Calculated properties

We ran r2SCAN-L on an iridium-on-indium substitution in rock-salt indium(III) arsenide [Fm-3m] (1 of 16 replaced) and found that its DOS within ~0.4 eV of EF is 0.496 states/eV per atom. When a neutral Sr interstitial in Ba3SrAu4 [Im-3m] (32-atom cell, from the pure elements) is calculated with PET-OMAD-S (machine-learned potential), the defect formation energy is 2.33 eV. When PbB2Se4 (100) [I422] (7.4 Å thick film) is calculated with HISS+SOC, the calculated band gap Eg is 1.93 eV. When Mg4PdZn2 (0001) [R-3m] (7.2 Å thick film) is calculated with HISS (remark: doubtful), the DOS within ~0.2 eV of EF is 0.283 states/eV per atom.